Calculated properties

1. orthorhombic Ni4AgIn (space group Cmmm): HSE06 hybrid DFT theoretical bandgap 0.0 eV